Formula; Space group; Case; Theory; Remark; Result
F2 Mg1; P42/mnm, No. 136; cleavage along the (001) plane, tetragonal rutile structure, split between adjacent atomic planes spaced 1.52 Å apart, each face exposing both magnesium and fluorine; r²SCAN; not checked against measurements; "relaxed W_sep (1×1 cell, total for the two surfaces) 2.35 J m⁻²; rigid decohesion energy (sum over both surfaces, no relaxation) 2.97 J m⁻²; maximum traction under rigid separation 21.5 GPa; opening δ at σ_max 0.49 angstrom; unrelaxed cleavage energy per broken bond 0.98 eV"
gas-phase reaction Mo(OEt)6 → Mo(OH)(OEt)5 + C2H4; -; -; transition-state theory on PBE0-D3(BJ); not checked against measurements; "log10 of the first-order rate coefficient at the high-pressure limit, in s⁻¹, at 200 °C -14.3; log10 of the first-order rate coefficient at the high-pressure limit, in s⁻¹, at 300 °C -9.4; log10 of the first-order rate coefficient at the high-pressure limit, in s⁻¹, at 400 °C -5.9"
TiI4 adsorbed on a bare NiAl(110) slab; -; undissociated, 1.08 molecules/nm²; r2SCAN+rVV10; "this method missed its lab check; at best metastable, as a reacted form is lower in r2SCAN+rVV10"; energy of adsorption, negative when adsorption is favorable -2.21 eV
V_Si near the fully strained Si0.75Ge0.25/Si(001) heterointerface; -; 2.1 Å into the Si0.75Ge0.25 from interface 1, at a site bonded to 4 Si, Fermi level at the VBM of Si0.75Ge0.25, against Si; HSE; "one site in one model; not checked against measurements"; "defect formation energy in charge state -1 4.50 eV; defect formation energy in charge state -2 5.13 eV"
Si2 Ta1; P6222, No. 180; random distribution of tantalum vacancies, Ta-site fraction 17%, overall site fraction 5.8/100, no phonons, direction-averaged; r2SCAN + Kubo-Greenwood on PBEsol geometries; not checked against measurements; "electrical resistivity in the T → 0 limit 182 μΩ cm; concentration-normalised residual resistivity of the defects 31 μΩ cm per % of sites"
reaction Ni(CH3CH(CH3)NC(CH3)NC(CH3)CH3)(iPr-amd)* → Ni(iPr-amd)* + CH3CH(CH3)NC(CH3)NC(CH3)CH3* on Ni-terminated δ-Ni2Si(100) (axes b < a < c); -; iPr-amd: N,N'-diisopropylacetamidinate; harmonic transition-state theory on RPBE//rev-vdW-DF2; -; "log10 k_fwd (s⁻¹) at 200 °C 11.9; log10 k_fwd (s⁻¹) at 300 °C 12.0; log10 k_fwd (s⁻¹) at 400 °C 12.2; log10 of the reverse rate coefficient in s⁻¹ per surface site at 300 °C, for unit coverages of the reacting species -0.4"
amorphous Al2O3 between TaN(001) electrodes with 4.8 more O per nm²; -; "Al atom (bonded to 4 O at 1.85 to 1.99 Å; 1.6 Å from the defect's centre; 3.1 Å into the amorphous Al2O3 from the electrode's outer plane) at an O vacancy (2.0 Å into the amorphous Al2O3 from the electrode's outer plane) in a stack"; r2SCAN ΔSCF; "atoms' shifts narrowly missed their lab check; one small model of the interface; the stack has a lower, rebuilt form; a lower structure may be missing; the frozen core made Al's shifts 12% off in test molecules"; Al 2p core-level shift (CLS) referenced to the same atom in the defect-free cell -1.23 eV
a free-standing (001) film of 6 cation layers cut from tetragonal (P42/nmc) HfO2; -; indexed on a 3.6 × 3.6 × 5.2 Å cell, with 1 × (O replaced by 2 F) on each face per 25 Å² cell; HSE06 on r2SCAN+rVV10 geometries; not checked against measurements; bulk energy of the parent phase with respect to monoclinic P21/c bulk 154.7 meV per cation